First-principles data

Crystal & Symmetry & Theory & Remark & Highest phonon wavenumber at q = 0 (without LO–TO splitting) [cm^-1] \\
\hline
Ta3NbC2 & Pm & DFT (PBEsol) & without LO-TO splitting & 683 \\
monoclinic BiInF4 & C2/c, no. 15 & PET-MAD-S 1.6 (machine-learned potential) & without LO-TO splitting & 478 \\